RPBE ΔSCF on r²SCAN+rVV10 geometries run on Ru(0001) surface with a 1/4 ML p(2×2) oxygen adlayer in hcp hollow sites, Cl atom (in Cl3Ti; bonded to Ti) of reacted TiCl4 (split into Cl3Ti (on O and Ru) and Cl (on Ru)), adsorption density 0.99 nm⁻² (remark: its lab check passed, but had no case like this; other products may be lower) finished: chlorine 2p3/2 electron binding energy below the Fermi level after calibration against a single experimental peak = 198.14 eV